According to r2SCAN, orthorhombic Ca2CuAl (Amm2, no. 38) has a reflectance trough wavelength of 580 nm and a R at the reflectance dip of 58 %.

According to r2SCAN, BaZn2Hf2O7 (I4/mmm) has a Pugh ratio (K/G) of 2.34, a longitudinal speed of sound of 5.73 km/s, a vt of 2.99 km/s, an average speed of sound of 3.34 km/s, a θ_Debye of 426 K and a κ_min of 1.2 W/mK.

According to r2SCAN+rVV10, triclinic C10H8N2O6V2Zn (P-1, no. 2) has a Pugh ratio (K/G) of 1.96, a longitudinal speed of sound of 4.16 km/s, a vt of 2.29 km/s, an average speed of sound of 2.55 km/s, a θ_Debye of 347 K and a κ_min of 1.0 W/mK.

According to r2SCAN+U, trigonal KPuVBr6 (P-31c, no. 163) has an electron occupation of the 3p subshell per potassium atom of 6.0, a mean energy of the filled potassium 3p states measured from the valence band edge of -13.33 eV, an electron occupation of the 6d subshell per plutonium atom of 1.8, an electron occupation of the 5f subshell per plutonium atom of 5.3, a mean energy of the filled plutonium 5f states measured from the valence band edge of -1.11 eV and an electron occupation of the 3d subshell per vanadium atom of 3.6.

According to r2SCAN, monoclinic Ca2PaScP4 (P2/m, no. 10) has a m*h (∥ [101]) of 0.35 m_e, a m*h,b of 0.82 m_e and a hole effective mass mh* at 2° to the [10−1] axis of 5.1 m_e.

At the r2SCAN level, monoclinic Y2Pt2Ga (C2/c, no. 15) shows a V/N of 20.5 Å3/atom.

At the r2SCAN level, rhombohedral Ti2NbMo2 (R-3m, no. 166) shows an EFG asymmetry parameter η at the Mo site of 0.00, a magnitude of the Mo quadrupole coupling constant of 1.36 MHz and a Mo NQR frequency ν_NQR (highest line) of 0.409 MHz.

According to r2SCAN+SOC, monoclinic C32H30Cl2N6Pd (C2, no. 5) has a spin splitting of the valence band of 9 meV and a magnitude of the conduction-band spin splitting of 5 meV.

At the r2SCAN level, rhombohedral ScMo6S8 (R-3, no. 148) shows an E_f of -0.99 eV/atom.

According to r2SCAN, Ca6PdIn5 (Immm) has a plasma frequency of 5.02 eV, a r.m.s. Fermi speed of 7.22 ×10⁵ m/s, a ρ0λ product of 14.9 ×10⁻¹⁶ Ω m², a lowest Drude plasma frequency of 4.88 eV, a maximum plasma frequency of 5.11 eV and a ρ × λ (best axis) of 14.2 ×10⁻¹⁶ Ω m².

According to r2SCAN, cubic SrGeF6 (Fm-3m, no. 225) has an E_f of -3.30 eV/atom.

At the r2SCAN level, tetragonal SrCuGa2Al (I-4m2, no. 119) shows a plasma frequency of 5.45 eV, a r.m.s. Fermi speed of 8.43 ×10⁵ m/s, a ρ0λ product of 14.1 ×10⁻¹⁶ Ω m², a lowest Drude plasma frequency of 5.31 eV, a maximum plasma frequency of 5.73 eV and a ρ × λ (best axis) of 13.5 ×10⁻¹⁶ Ω m².

At the r2SCAN level, CaNiGeSi (Cmcm) shows an average Bader charge of Ca of 1.38 e, an average Bader charge of Ni of -0.80 e, an average Bader charge of Ge of -0.70 e and an average Bader charge of Si of 0.12 e.

At the r2SCAN+rVV10 level, BaAgTe2 (P4/nmm) shows a calculated fundamental gap including spin–orbit effects of 0.00 eV.

At the r2SCAN level, BaMgPd (Pnma) shows an intensity reflection coefficient at 450 nm of 47 %, an intensity reflection coefficient at 550 nm of 44 %, an intensity reflection coefficient at 633 nm of 56 % and an intensity reflection coefficient at 650 nm of 57 %.

At the r2SCAN+rVV10 shifted to the HSE06 gap level, triclinic C15H16N2O4S (P-1, no. 2) shows an index of refraction at 589 nm along a principal axis tilted 14° from a of 1.72, a RI at 589 nm (close to the ab-plane normal) of 1.76 and a real part of the refractive index at 589 nm with the electric field 5° off the b axis of 1.81.

At the r2SCAN+rVV10 level, Nb2PtSe4S2 (C2/m) shows an intensity reflection coefficient at 450 nm of 38 %, an intensity reflection coefficient at 550 nm of 37 %, an intensity reflection coefficient at 633 nm of 36 % and an intensity reflection coefficient at 650 nm of 35 %.

At the r2SCAN level, cubic Rb2Cd2(SO4)3 (P213, no. 198) shows an electron band mass of 0.53 m_e.

According to r2SCAN, orthorhombic Fe3Al (Immm, no. 71) has an optical dielectric constant (real part, 633 nm) of -2.8 and a dielectric loss factor ε″ at 633 nm wavelength of 18.

At the r2SCAN level, the 193Ir Mössbauer spectrum of tetragonal Sc5Mg2RuIr2 (P4/mbm, no. 127) shows an isomeric shift of iridium referred to Ir metal of 2.53 mm/s.

According to r2SCAN+rVV10, monoclinic Cs2PbCeSe4 (P2/m, no. 10) has an electron occupation of the 5p subshell per cesium atom of 6.0, a mean energy of the filled cesium 5p states measured from the valence band edge of -8.52 eV, an electron occupation of the 6s subshell per lead atom of 1.9, a mean energy of the filled lead 6s states measured from the valence band edge of -6.65 eV, an electron occupation of the 6p subshell per lead atom of 1.6 and an electron occupation of the 5d subshell per cerium atom of 2.1.

At the r2SCAN+rVV10 level, CuC5O2N2H3Br (Pmc21) shows a plasma frequency of 1.45 eV, a r.m.s. Fermi speed of 2.91 ×10⁵ m/s, a ρ0λ product of 68.6 ×10⁻¹⁶ Ω m², a lowest Drude plasma frequency of 0.09 eV, a maximum plasma frequency of 1.90 eV and a ρ × λ (best axis) of 41.3 ×10⁻¹⁶ Ω m².

At the r2SCAN level, tetragonal Mg4VPt5 (P4/mmm, no. 123) shows a plasma frequency of 4.05 eV, a r.m.s. Fermi speed of 5.34 ×10⁵ m/s, a ρ0λ product of 17.8 ×10⁻¹⁶ Ω m², a lowest Drude plasma frequency of 3.04 eV, a maximum plasma frequency of 4.47 eV and a ρ × λ (best axis) of 15.0 ×10⁻¹⁶ Ω m².

At the r2SCAN level, monoclinic FrAlF4·2H2O (C2/c, no. 15) shows a me* (DOS) of 0.46 m_e, an effective density of states for electrons at room temperature of 8e+18 per cm³, a CB1–CB2 separation of 1.97 eV, a mh of 12 m_e, a DOS effective mass m*_DOS (holes) of 8.5 m_e and a Nv at room temperature of 6.3e+20 per cm³.

At the r2SCAN level, monoclinic Mg2AgAuGa (P21/m, no. 11) shows a colour parameter L* of 84, a CIELAB a* of 3, a b* of -1 and a CIELAB chroma C* of 3.

At the r2SCAN+rVV10 level, tetragonal C24H24BN (I-42m, no. 121) shows a me* (DOS) of 3.8 m_e, an effective density of states for electrons at room temperature of 1.9e+20 per cm³, a CB1–CB2 separation of 0.07 eV, a mh of 15 m_e, a DOS effective mass m*_DOS (holes) of 19 m_e and a Nv at room temperature of 2.1e+21 per cm³.

At the r2SCAN level, orthorhombic Li5ReN4 (Pmmn, no. 59) shows a modulus of rigidity of 49.6 GPa, a Young modulus of 122 GPa, a transverse contraction ratio of 0.23, a crystal density of 4.28 g/cm3, a bulk modulus of 76.2 GPa and a universal anisotropy index A^U of 0.16.

According to r2SCAN, tetragonal CaMgAgGe2 (I-4m2, no. 119) has a magnitude of the Mg quadrupole coupling constant of 4.03 MHz, a Mg NQR frequency ν_NQR (highest line) of 1.21 MHz, an EFG Vzz (Ag) of -3.94 ×10²¹ V/m², an EFG asymmetry parameter η at the Ag site of 0.00, an EFG Vzz (Ge) of -6.53 ×10²¹ V/m² and an EFG asymmetry parameter η at the Ge site of 0.41.

At the r2SCAN level, monoclinic BiVO4 (C2/c, no. 15) shows a ΔE(VB1–VB2) of 0.38 eV.

According to r2SCAN, tetragonal ZrCoGe2 (P4/nmm, no. 129) has a resistivity–mean free path product along the worst axis of 24.7 ×10⁻¹⁶ Ω m².

According to r2SCAN+U, tetragonal Ra2La2Cu2Ti2O11 (P4/mmm, no. 123) has a modulus of the Cu atomic spin moment with SO coupling of 0.58 μB.

According to r2SCAN, monoclinic Tb(IO3)3 (P21/c, no. 14) has a dNN(I–O) of 1.81 angstrom and a dNN(Tb–O) of 2.31 angstrom.